Mg3NiO4 in Pm-3m, at 600 K; r²SCAN+U; lattice thermal conductivity κL 17 W/m·K; lattice contribution to thermal conductivity in the isotopically pure limit 17 W/m·K; lattice thermal conductivity at a grain size of 100 nm 9.4 W/m·K; thermal diffusivity α (lattice only) 4.1 mm²/s; isochoric heat capacity per unit volume 4.15 MJ/(m³ K); heat-capacity-weighted anharmonic linewidth (% of frequency) 2.3